Computed values

When InGeSb in P3 is calculated with r²SCAN+rVV10, the enthalpy of formation is -0.09 eV atom⁻¹.
When Ni$_2$IrO$_5$ in P$\bar{1}$ is calculated with r²SCAN+U, the enthalpy of formation is -0.99 eV atom⁻¹.
When AcVGe$_3$ in P6$_3$/mmc is calculated with GGA-PBEsol, the V/N is 19.7 Å3/atom.
When Nd$_4$Cu$_5$O$_{11}$ in C2/m is calculated with r²SCAN, the V/N is 12.7 Å3/atom.